GAM run on WIr(1 1 0) slab [P4/mmm], 9.7 Å film finished: work function = 4.6 eV
HSE03 run on Mg₄AuZn₃(10-10) slab [R-3m], 6.6 Å film finished: work function = 3.9 eV
PBEsol run on Ge4C [C2/m], (110) surface, 10.8 Å film finished: work function = 4.4 eV
HSE06 run on Ti₅Ge(1 0 0) slab [Cmmm], 5.8 Å film finished: work function = 3.8 eV
PBEsol run on HfAuIn [Cmcm], (001) surface, 5.1 Å film finished: work function = 4.0 eV
r2SCAN+D3(BJ) run on SbSe₂ [P-3m1], nanosheet, 3 layers finished: work function = 5.4 eV
PBEsol run on Ti5Zn2Al [I4/mmm], (100) surface, 4.0 Å film finished: work function = 3.9 eV
PBEsol run on YNi₂Ga, (11-20)-oriented film, about 12 Å thick (on the ordered crystal's own axes), with Sn for the outermost Ga finished: work function = 4.4 eV
LDA run on Zr₄AuGe(1 0 1) slab [P4/mcc], 8.4 Å film finished: work function = 3.4 eV
SOGGA run on Pd₈CuGe₂(0 0 1) slab [Immm], 11.5 Å film finished: work function = 5.0 eV
HSE06 run on PdAuIn₂(1 1 0) slab [P4/mmm], 4.7 Å film (remark: doubtful: the k-mesh, or the interpolation on it, may be too coarse) finished: work function = 4.4 eV
PBEsol run on Ce₄N₂Se₃, (110)-oriented film, about 8 Å thick, with S for the outermost Se finished: work function = 2.9 eV